* amorphous Ta₂O₅ with 4.7 OH/nm², reaction O-H* + HfCpCl3 → O-Hf(C5H5)Cl2* + HCl (HfCpCl3 = trichloro(cyclopentadienyl)hafnium), 1.27 nm² cell: ωB97M-V//r2SCAN+rVV10 (remark: r2SCAN+rVV10 missed its lab check on barriers; one patch of a glass that a learned potential made; other bonds change too; the slab has a lower form) energy of the transition state with respect to the separated reactants -1.01 eV